Calculated properties

Within r²SCAN, Nb2Ta2Co6AgIr (R3m) (2 + 2 superlattice) is found to have an E_f of 0.0 eV per atom.

TiVN2 (#164) (superlattice period 3 + 3) was studied in r²SCAN, where its E_f equals -1.6 eV per atom.

Within PET-OMat-S (machine-learned potential), PdPtNi2Ge2 (#11) (superlattice period 2 + 2) is found to have an E_f of -0.4 eV per atom.

HfZrNi2Au2Al2 (#156) (superlattice period 1 + 1) was studied in PET-OMat-S (machine-learned potential), where its E_f equals -0.6 eV per atom.

In3Ga3As2Sb4 (#21) (superlattice period 2 + 2) was studied in HSE, where its E_f equals 0.0 eV per atom.

Within optB88-vdW, CaAu2Sn2 (#12) (remark: doubtful: it includes the strain energy of another functional's geometry) is found to have an E_f of -0.4 eV per atom.

MgZnSn2Sb4 (#82) (superlattice period 1 + 1) was studied in GGA-PBEsol, where its E_f equals 0.0 eV per atom.

SbGaSe2Te (#160) was studied in vdW-DF-cx (remark: doubtful: it includes the strain energy of another functional's geometry), where its E_f equals -0.3 eV per atom.

PdPtSe4 (#29) (superlattice period 2 + 2) was studied in LDA (remark: doubtful: it includes the strain energy of another functional's geometry), where its E_f equals -0.3 eV per atom.

Within SevenNet-0 (machine-learned potential), NbMo4 (#87) is found to have an E_f of -0.1 eV per atom.

ZrTiGe2O8 (P2/c) (2 + 2 superlattice) was studied in MACE-MPA-0 (machine-learned potential), where its E_f equals -2.5 eV per atom.

Within HSE, MoWCoNi (#123) (superlattice period 2 + 2) (remark: doubtful: it includes the strain energy of another functional's geometry) is found to have an E_f of 0.1 eV per atom.

L12 TaRh3 (Pm-3m) was studied in AM05 (remark: doubtful: it includes the strain energy of another functional's geometry), where its E_f equals -0.6 eV per atom.

Within RPA@PBEsol, Ru2NiAl (Fm-3m) (remark: doubtful: it includes the strain energy of another functional's geometry) is found to have an E_f of -0.1 eV per atom.

Y2InGaC2O2 (#156) (superlattice period 2 + 2) was studied in MACE-MPA-0 (machine-learned potential), where its E_f equals -1.3 eV per atom.

Fe2NiAl (F-43m) was studied in LDA (remark: doubtful: it includes the strain energy of another functional's geometry), where its E_f equals -0.3 eV per atom.

Within r²SCAN, CrFe2Ru (#119) (remark: doubtful) is found to have an E_f of 0.1 eV per atom.

Within LDA, LaCoGa2Bi (#123) is found to have an E_f of -0.5 eV per atom.

Within LAK, Y2AgMg (#225) (remark: doubtful: it includes the strain energy of another functional's geometry) is found to have an E_f of -0.1 eV per atom.

Within mBEEF, AgBi (#51) (remark: doubtful: it includes the strain energy of another functional's geometry) is found to have an E_f of 0.1 eV per atom.

Within HSE, TaNb (R-3m) is found to have an E_f of 0.1 eV per atom.

BaCuSi2 (#63) was studied in SCAN+rVV10 (remark: doubtful: it includes the strain energy of another functional's geometry), where its E_f equals -0.3 eV per atom.

Within HSE, MgCdZn2Se4 (Pmm2) is found to have an E_f of -1.0 eV per atom.

Within optB86b-vdW, Os4Al (#87) (remark: doubtful: it includes the strain energy of another functional's geometry) is found to have an E_f of 0.1 eV per atom.